Simulation summary

Q: What does r2SCAN+SOC give for a neutral Ir-on-Ta antisite in TaNb5Ir2 (P-4m2) (32-atom cell)?
A: The density of states N(E) averaged over approximately E_F ± 0.4 eV is 0.701 states/eV per atom.

Q: What does HSE06 give for Sr on the Ba site (Sr_Ba) in BaYAgTe3 (Cmcm, No. 63) (1 in every 6 substituted)?
A: The calculated largest eigenvalue gap in the neighborhood of the Fermi level is 1.408 eV and the calculated HOMO-LUMO gap is 1.408 eV.

Task: estimate the GGA-PBEsol result for a neutral vacancy on the Ga sublattice (V_Ga) (site 1 of 3) in Ba2PdAu3Ga4 (P-4m2, No. 115) (30-atom supercell, referenced to the pure elements).
Answer: E_form 1.2 eV

Q: What does BLYP give for SrCaIrPtSn4 (Amm2, No. 38)?
A: The ΔH_f is -0.6 eV per atom.

Task: estimate the HSE06 result for a (100) slab of FeIrB (~8 Å thick, indexed on the ordered crystal's axes, outermost Fe replaced by Mn).
Answer: calculated VBM–CBM gap 0.0 eV

Q: What does HSE06 give for a (010)-oriented double perovskite calcium magnesium tungstate surface (11.1 Å thin film)?
A: The mean nearest-neighbour distance is 1.958 Å, the z_max − z_min of the slab's atomic positions is 10.44 Å and the min. internuclear distance is 1.787 Å.

Q: What does r²SCAN give for a (010)-oriented NbPdSi surface (Pnma, No. 62) (3.7 Å thin film)?
A: The E_surf is 2.2 J/m².

Q: What does PET-OMat-S (machine-learned potential) give for the (11-20) facet of MoN2 (molybdenum dinitride) (P-6m2, No. 187) (11.5 Å thin film)?
A: The E_surf is 2.5 J/m².

Task: estimate the r2SCAN+D3(BJ) result for TaW2MoS8 (P1, No. 1).
Answer: density of states N(E) averaged over approximately E_F ± 0.4 eV 0.237 states/eV per atom

Q: What does PET-MAD-S 1.6 (machine-learned potential) give for Hf2ZrTl6Ga3 (Fmmm)?
A: The v_t (polycrystal) is 1.719 km/s and the Θ_D (elastic) is 205.0 K.

Q: What does r²SCAN give for InMnF3 (P-1) (remark: not the ground state)?
A: The a is 4.151 Å, the b-axis lattice constant is 5.745 Å and the unit cell dimension c is 7.896 Å.

Task: estimate the HSE06 result for Pt on the Cu site (Pt_Cu) in Ca3Cu4Ga4 (I-43m, No. 217) (1 in every 16 substituted).
Answer: density of states N(E) averaged over approximately E_F ± 0.4 eV 0.374 states/eV per atom

Q: What does HSE06 give for a (110) slab of ScCuSe2 (~11 Å thick, indexed on the ordered crystal's axes, outermost Se replaced by Te)?
A: The calculated lowest direct band-gap energy E_dir is 1.821 eV.

Q: What does GGA-PBEsol give for the (110) surface of ZrTiAg (I4mm) (8.7 Å film)?
A: The density of states N(E) averaged over approximately E_F ± 0.2 eV is 1.364 states/eV per atom.

Task: estimate the HSE06 result for Zn substituting for Ru in NbRu2Al (Fm-3m) (1 in 16).
Answer: density of states N(E) averaged over approximately E_F ± 0.4 eV 0.074 states/eV per atom

Task: estimate the HSE06 result for the (10-10) surface of CoIn6Bi2 (P-62m) (20.7 Å film).
Answer: work function φ 4.3 eV